DFT results

phonons alone in PBEsol, at 300 K gives Rh2Ni3La (Cmmm) an electron mean free path λ (300 K) of 4.1 nm.

phonons alone in PBEsol, at 300 K predicts that SnCdAu (F-43m) has an electron mean free path λ (300 K) of 16.7 nm.

phonons alone in PBEsol, at 300 K predicts that Ga5CoYb (P4/mmm) has an electron mean free path λ (300 K) of 12.1 nm.

phonons alone in r²SCAN, at 300 K gives AuBa2H4 (I4/mmm) an electron mean free path λ (300 K) of 15.0 nm.

phonons alone in PBEsol, at 300 K gives NiAs-type TiSb an electron mean free path λ (300 K) of 3.7 nm.

phonons alone in PBEsol, at 300 K predicts that TaNaB4 (P6/mmm) has an electron mean free path λ (300 K) of 47.3 nm.

phonons alone in PBEsol, at 300 K predicts that Ga2Ir3La (P6/mmm) has an electron mean free path λ (300 K) of 3.4 nm.

phonons alone in PBEsol, at 300 K gives HfMgLiH5 (P3m1) an electron mean free path λ (300 K) of 14.6 nm.

phonons alone in PBEsol, at 300 K gives Ga2InNi3 (P6/mmm) an electron mean free path λ (300 K) of 12.6 nm.

phonons alone in PBEsol, at 300 K predicts that AlPt2Ca2 (Immm) has an electron mean free path λ (300 K) of 12.5 nm.

phonons alone in PBEsol, at 300 K gives hexagonal Laves phase Mg2Ca an electron mean free path λ (300 K) of 14.4 nm.

phonons alone in PBEsol, at 300 K predicts that PdBe5 (F-43m) has an electron mean free path λ (300 K) of 12.6 nm.

phonons alone in PBEsol, at 300 K predicts that Sc2Ti2ON3 (R-3m) has an electron mean free path λ (300 K) of 4.7 nm.

phonons alone in PBEsol, at 300 K gives La2PdPtP2 (P-6m2) an electron mean free path λ (300 K) of 7.8 nm.

phonons alone in r²SCAN, at 300 K gives AlB2-type Al2Th an electron mean free path λ (300 K) of 32.6 nm.

phonons alone in PBEsol, at 300 K gives Y2BeZn2Si (P3m1) an electron mean free path λ (300 K) of 6.7 nm.